Simulation summary

solid Os(C9H12)(acac)2 (C9H12 has SMILES C1=CC2CC=CC(C1)C2), hypothetical molecular crystal built by substitution into the Ru analogue's structure, P-1, 2 f.u. per primitive cell; rev-vdW-DF2; ⟨Os–O⟩: 2.089 Å; ⟨Os–C⟩: 2.173 Å; shortest intermolecular C···H distance: 2.64 Å; minimum intermolecular H–H distance: 2.13 Å; shortest intermolecular O···H distance: 2.52 Å